Calculations on gaseous Hf(NiPr2)(OMe)3 (name: (diisopropylamido)trimethoxohafnium) with binary-encounter-Bethe (BEB) theory on G0W0 levels//ωB97X-D3(BJ) (remark: not checked against measurements) yield a total ionisation cross section σ_ion for 8 eV electrons of 0.0526 Å², a total ionisation cross section σ_ion for 10 eV electrons of 0.454 Å², a total ionisation cross section σ_ion for 12 eV electrons of 1.86 Å², a total ionisation cross section σ_ion for 15 eV electrons of 5.64 Å², a total ionisation cross section σ_ion for 20 eV electrons of 14.5 Å² and a total ionisation cross section σ_ion for 30 eV electrons of 27.1 Å².
Calculations on gaseous W(C6H6)(CO)3 (name: (benzene)tricarbonyltungsten) with binary-encounter-Bethe (BEB) theory on Hartree-Fock orbitals with an ωB97M-V threshold (remark: not checked against measurements) yield a total ionisation cross section σ_ion for 8 eV electrons of 0.402 Å².
With binary-encounter-Bethe (BEB) theory on G0W0 levels//ωB97X-D3(BJ), we obtain for gaseous Al(acac) (name: (acetylacetonato)aluminium) (remark: not checked against measurements) a total ionisation cross section σ_ion for 8 eV electrons of 0.282 Å², a total ionisation cross section σ_ion for 10 eV electrons of 1.20 Å², a total ionisation cross section σ_ion for 12 eV electrons of 2.28 Å², a total ionisation cross section σ_ion for 15 eV electrons of 4.03 Å², a total ionisation cross section σ_ion for 20 eV electrons of 7.87 Å² and a total ionisation cross section σ_ion for 30 eV electrons of 13.4 Å².
With binary-encounter-Bethe (BEB) theory on G0W0 levels//ωB97X-D3(BJ), we obtain for gaseous Ge(MeCp)2 (name: bis(methylcyclopentadienyl)germanium) (remark: not checked against measurements) a total ionisation cross section σ_ion for 8 eV electrons of 0.112 Å², a total ionisation cross section σ_ion for 10 eV electrons of 1.58 Å², a total ionisation cross section σ_ion for 12 eV electrons of 3.63 Å², a total ionisation cross section σ_ion for 15 eV electrons of 7.66 Å², a total ionisation cross section σ_ion for 20 eV electrons of 15.3 Å² and a total ionisation cross section σ_ion for 30 eV electrons of 26.0 Å².
With binary-encounter-Bethe (BEB) theory on G0W0 levels//ωB97X-D3(BJ), we obtain for gaseous GeCp2 (name: bis(cyclopentadienyl)germanium) (remark: not checked against measurements) a total ionisation cross section σ_ion for 8 eV electrons of 0.00516 Å², a total ionisation cross section σ_ion for 10 eV electrons of 1.22 Å², a total ionisation cross section σ_ion for 12 eV electrons of 3.18 Å², a total ionisation cross section σ_ion for 15 eV electrons of 6.69 Å², a total ionisation cross section σ_ion for 20 eV electrons of 12.9 Å² and a total ionisation cross section σ_ion for 30 eV electrons of 21.7 Å².
With binary-encounter-Bethe (BEB) theory on G0W0 levels//ωB97X-D3(BJ), we obtain for gaseous Zn(NHMe) (name: (methylamido)zinc) (remark: not checked against measurements) a total ionisation cross section σ_ion for 8 eV electrons of 0.0217 Å², a total ionisation cross section σ_ion for 10 eV electrons of 0.527 Å², a total ionisation cross section σ_ion for 12 eV electrons of 1.11 Å², a total ionisation cross section σ_ion for 15 eV electrons of 2.09 Å², a total ionisation cross section σ_ion for 20 eV electrons of 3.90 Å² and a total ionisation cross section σ_ion for 30 eV electrons of 6.47 Å².
With binary-encounter-Bethe (BEB) theory on Hartree-Fock orbitals with an ωB97M-V threshold, we obtain for gaseous Cr(CO)4 (name: tetracarbonylchromium) (remark: not checked against measurements; its ionization threshold is unsure) a total ionisation cross section σ_ion for 8 eV electrons of 0.0207 Å² and a total ionisation cross section σ_ion for 10 eV electrons of 0.371 Å².
With binary-encounter-Bethe (BEB) theory on Hartree-Fock orbitals with an ωB97M-V threshold, we obtain for gaseous V(NMe2)4 (name: tetrakis(dimethylamido)vanadium) (remark: not checked against measurements) a total ionisation cross section σ_ion for 8 eV electrons of 0.0881 Å², a total ionisation cross section σ_ion for 10 eV electrons of 0.681 Å² and a total ionisation cross section σ_ion for 12 eV electrons of 1.87 Å².
Calculations on gaseous Mo(cod)(CO)4 (name: tetracarbonyl(1,5-cyclooctadiene)molybdenum) with binary-encounter-Bethe (BEB) theory on G0W0 levels//ωB97X-D3(BJ) (remark: not checked against measurements) yield a total ionisation cross section σ_ion for 8 eV electrons of 0.287 Å², a total ionisation cross section σ_ion for 10 eV electrons of 1.54 Å², a total ionisation cross section σ_ion for 12 eV electrons of 3.19 Å², a total ionisation cross section σ_ion for 15 eV electrons of 6.59 Å², a total ionisation cross section σ_ion for 20 eV electrons of 14.7 Å² and a total ionisation cross section σ_ion for 30 eV electrons of 27.0 Å².
With binary-encounter-Bethe (BEB) theory on Hartree-Fock orbitals with an ωB97M-V threshold, we obtain for gaseous Y(NEtMe)2(OH) (name: bis(ethylmethylamido)(hydroxo)yttrium) (remark: not checked against measurements) a total ionisation cross section σ_ion for 8 eV electrons of 0.149 Å², a total ionisation cross section σ_ion for 10 eV electrons of 0.862 Å², a total ionisation cross section σ_ion for 12 eV electrons of 1.74 Å², a total ionisation cross section σ_ion for 15 eV electrons of 4.13 Å², a total ionisation cross section σ_ion for 20 eV electrons of 9.77 Å² and a total ionisation cross section σ_ion for 30 eV electrons of 18.1 Å².
With binary-encounter-Bethe (BEB) theory on G0W0 levels//ωB97X-D3(BJ), we obtain for gaseous Co(NH2)(cod) (name: amido(1,5-cyclooctadiene)cobalt) (remark: not checked against measurements) a total ionisation cross section σ_ion for 8 eV electrons of 0.243 Å², a total ionisation cross section σ_ion for 10 eV electrons of 1.05 Å², a total ionisation cross section σ_ion for 12 eV electrons of 2.29 Å², a total ionisation cross section σ_ion for 15 eV electrons of 5.21 Å², a total ionisation cross section σ_ion for 20 eV electrons of 11.1 Å² and a total ionisation cross section σ_ion for 30 eV electrons of 19.7 Å².
Calculations on gaseous AgCp (name: (cyclopentadienyl)silver) with binary-encounter-Bethe (BEB) theory on G0W0 levels//ωB97X-D3(BJ) (remark: not checked against measurements) yield a total ionisation cross section σ_ion for 8 eV electrons of 0.272 Å², a total ionisation cross section σ_ion for 10 eV electrons of 1.34 Å², a total ionisation cross section σ_ion for 12 eV electrons of 2.31 Å², a total ionisation cross section σ_ion for 15 eV electrons of 4.76 Å², a total ionisation cross section σ_ion for 20 eV electrons of 8.75 Å² and a total ionisation cross section σ_ion for 30 eV electrons of 14.2 Å².
Calculations on gaseous AlMe(iPr) (name: isopropyl(methyl)aluminium) with binary-encounter-Bethe (BEB) theory on G0W0 levels//ωB97X-D3(BJ) (remark: not checked against measurements) yield a total ionisation cross section σ_ion for 8 eV electrons of 0.181 Å², a total ionisation cross section σ_ion for 10 eV electrons of 0.709 Å², a total ionisation cross section σ_ion for 12 eV electrons of 1.41 Å², a total ionisation cross section σ_ion for 15 eV electrons of 3.35 Å², a total ionisation cross section σ_ion for 20 eV electrons of 7.24 Å² and a total ionisation cross section σ_ion for 30 eV electrons of 12.4 Å².
With binary-encounter-Bethe (BEB) theory on Hartree-Fock orbitals with an ωB97M-V threshold, we obtain for gaseous W(CO)4(NMe3) (name: tetracarbonyl(trimethylamine)tungsten) (remark: not checked against measurements) a total ionisation cross section σ_ion for 8 eV electrons of 0.274 Å², a total ionisation cross section σ_ion for 10 eV electrons of 1.60 Å², a total ionisation cross section σ_ion for 12 eV electrons of 2.80 Å², a total ionisation cross section σ_ion for 15 eV electrons of 4.36 Å², a total ionisation cross section σ_ion for 20 eV electrons of 8.53 Å² and a total ionisation cross section σ_ion for 30 eV electrons of 16.5 Å².
Calculations on gaseous Sc(NH2)(NEtMe)2 (name: amidobis(ethylmethylamido)scandium) with binary-encounter-Bethe (BEB) theory on G0W0 levels//ωB97X-D3(BJ) (remark: not checked against measurements) yield a total ionisation cross section σ_ion for 8 eV electrons of 0.0318 Å², a total ionisation cross section σ_ion for 10 eV electrons of 0.983 Å², a total ionisation cross section σ_ion for 12 eV electrons of 2.33 Å², a total ionisation cross section σ_ion for 15 eV electrons of 5.57 Å², a total ionisation cross section σ_ion for 20 eV electrons of 12.4 Å² and a total ionisation cross section σ_ion for 30 eV electrons of 21.8 Å².